Simulation summary

| Compound | Case | Functional | Remark | Result |
|---|---|---|---|---|
| α-cristobalite SiO₂(101) with 4.9 Q³ silanols/nm² | Si atom (in Cl4HOSi2; bonded to O, Cl and Si, and to O of the surface) of the adsorbed product of the step O-Si(SiCl3)Cl2* + H2O → O-Si(SiCl3)Cl(OH)* + HCl (earlier: Si2Cl6 binds at O-H and loses Cl as HCl; SiCl3 = trichlorosilyl), coverage 0.61 per nm² | r²SCAN ΔSCF on r²SCAN+rVV10 geometries | not checked against measurements; the product may have lower forms | ΔEB(Si 2p3/2) relative to Si coordinated by 3 Cl and one Si in Si₂Cl₆ gas -0.86 eV; Si 2p3/2 chemical shift in the initial-state approximation, referenced to silicon bonded to 3 Cl and one Si in the free Si₂Cl₆ molecule -0.60 eV; ΔBE_final-state(Si 2p3/2) vs. Si bonded to 3 Cl and Si in Si₂Cl₆(g) -0.26 eV |
| bare α-Al2O3(0001) | Si atom (in C2H7Si; bonded to H and 2 C, and to O of the surface) of reacted SiHMe3 (split into C2H7Si (on Al and O) and CH3 (on Al)), coverage 0.73 per nm² | PBEsol ΔSCF on r²SCAN+rVV10 geometries | not checked against measurements; other products may be lower | core-level Si 2p3/2 binding-energy shift (relative to Si bonded to H and 3 C in gaseous SiHMe3) 0.75 eV |
| Ru(0001) with a quarter monolayer of atomic oxygen adsorbed at hcp hollows in a (2×2) arrangement | Si atom (in SiH; bonded to H, and to 3 Ru of the surface) of reacted SiH4 (split into SiH2 (on Ru) and 2 × H (on Ru)), coverage 0.99 per nm² | r²SCAN ΔSCF on r²SCAN+rVV10 geometries | not checked against measurements; other products may be lower | Si 2p3/2 chemical shift from silicon bonded to 4 H in the free SiH₄ molecule, vacuum-referenced by adding the adsorbate-free surface's work function -2.43 eV; initial-state Si 2p3/2 binding energy shift (vs. Si bound to 4 H in gaseous SiH₄, work function of the adsorbate-free surface added) 1.53 eV; core-hole screening part of ΔEB(Si 2p3/2) relative to Si coordinated by 4 H in SiH₄(g), with the adsorbate-free work function Φ added -3.96 eV |
| Mo(110), with half a layer of O in threefold hollows (2×1) | Si atom (in C2H8NSi; bonded to 2 H and N, and to O of the surface) of reacted SiH3(NMe2) (split into C2H8NSi (on Mo and O) and H (on Mo)), coverage 0.89 per nm² | PBEsol ΔSCF on r²SCAN+rVV10 geometries | not checked against measurements; other products may be lower | core-level Si 2p3/2 binding-energy shift (relative to Si bonded to 3 H and N in gaseous SiH3(NMe2), after adding the adsorbate-free surface's work function) 0.14 eV |
| amorphous HfO₂ surface at a coverage of 6.7 OH per nm² | Si atom (bonded to 3 H and N) of intact adsorbed SiH3(NiPr2), coverage 0.84 per nm² | PBEsol ΔSCF on r²SCAN+rVV10 geometries | not checked against measurements; one small patch, and a learned potential made the glass | Si 2p3/2 core-level shift with respect to gaseous SiH₃(NiPr₂) (its Si bound to 3 H and N) -0.87 eV |
| p(2×2) asymmetric-dimer reconstruction of clean Si(100) | Si atom (bonded to 3 H and N; one of 3 alike) of intact adsorbed trisilylamine, coverage 0.85 per nm² | HSE06 ΔSCF on r²SCAN+rVV10 geometries | not checked against measurements; at best metastable, as a reacted form is lower | Si 2p3/2 core-level shift with respect to gaseous SiH₃(NSi₂H₆) (its Si bound to 3 H and N) -0.45 eV |
| bare RuAl (110) substrate | Si atom (bonded to 4 F, and to 2 Ru of the surface) of intact adsorbed SiF4, coverage 1.00 per nm² | RPBE ΔSCF on r²SCAN+rVV10 geometries | not checked against measurements; partly dissociated, with a bond stretched by over 18%; at best metastable, as a reacted form is lower | Si 2p3/2 chemical shift from silicon bonded to 4 F in the free SiF₄ molecule, vacuum-referenced by adding the adsorbate-free surface's work function -5.17 eV |
| Ir(111) with a quarter monolayer of O adsorbed at fcc hollows in a (2×2) pattern | Si atom (bonded to 2 N and 2 C) of intact adsorbed SiMe2(NMe2)2, coverage 0.98 per nm² | PBEsol ΔSCF on r²SCAN+rVV10 geometries | not checked against measurements; the hole is probably overscreened in this small cell | core-level Si 2p3/2 binding-energy shift (relative to Si bonded to 2 N and 2 C in gaseous SiMe2(NMe2)2, after adding the adsorbate-free surface's work function) 0.74 eV |
| β-Si3N4(0001) with 6.0 NH2 and 6.0 NH per nm² | Si atom (in C4H12NSi; bonded to 2 H and N, and to N of the surface) of the adsorbed product of the step N-H* + SiH2(NEt2)2 → N-SiH2(NEt2)* + HNEt2, coverage 0.67 per nm² | PBEsol ΔSCF on r²SCAN+rVV10 geometries | not checked against measurements; the product may have lower forms | core-level Si 2p3/2 binding-energy shift (relative to Si bonded to 2 H and 2 N in gaseous SiH2(NEt2)2) -1.13 eV |
| pristine am-InGaZnO₄ surface | Si atom (in C6H15O3Si; bonded to 3 O, and to O of the surface) of reacted Si(OEt)4 (split into C6H15O3Si (on O and Zn) and C2H5O (on Zn)), coverage 0.86 per nm² | r²SCAN ΔSCF on r²SCAN+rVV10 geometries | not checked against measurements; one small patch, and a learned potential made the glass; other products may be lower | core-level Si 2p3/2 binding-energy shift (relative to Si bonded to 4 O in gaseous Si(OEt)4) 0.75 eV; initial-state part of the Si 2p3/2 shift (relative to Si bonded to 4 O in gaseous Si(OEt)4) 1.85 eV; final-state (screening) part of the Si 2p3/2 shift (relative to Si bonded to 4 O in gaseous Si(OEt)4) -1.10 eV |
| uncovered, distorted (100) face of TaN in its cubic phase | Si atom (in C3H9Si; bonded to 3 C, and to N of the surface) of reacted SiHMe3 (split into C3H9Si (on N) and H (on Ta)), coverage 0.65 per nm² | PBEsol ΔSCF on r²SCAN+rVV10 geometries | not checked against measurements; the thin slab distorts; the surface is metastable, as it has a lower form; the slab is probably too thin, so it may be 0.4 eV off; other products may be lower | core-level Si 2p3/2 binding-energy shift (relative to Si bonded to H and 3 C in gaseous SiHMe3, after adding the adsorbate-free surface's work function) -1.29 eV |
| bare Cu(111) | Si atom (bonded to N and 3 C) of intact adsorbed SiMe3(NMe2), coverage 1.14 per nm² | r²SCAN ΔSCF on r²SCAN+rVV10 geometries | not checked against measurements; the hole is probably overscreened in this small cell | core-level Si 2p3/2 binding-energy shift (relative to Si bonded to N and 3 C in gaseous SiMe3(NMe2), after adding the adsorbate-free surface's work function) 0.06 eV; final-state (screening) part of the Si 2p3/2 shift (relative to Si bonded to N and 3 C in gaseous SiMe3(NMe2), after adding the adsorbate-free surface's work function) -1.62 eV |
| clean NiSi(010) (Pnma setting, b the shortest axis) | Si atom (in Cl4Si2; bonded to 2 Cl and Si, and to Si of the surface) of reacted Si2Cl6 (split into Cl4Si2 (on Ni and Si) and 2 × Cl (on Si)), coverage 0.89 per nm² | PBEsol ΔSCF on r²SCAN+rVV10 geometries | not checked against measurements; the thin slab distorts; the surface is metastable, as it has a lower form; other products may be lower | Si 2p3/2 XPS chemical shift vs. Si bonded to 3 Cl and Si in Si₂Cl₆ vapor with the adsorbate-free substrate's work function added -3.38 eV |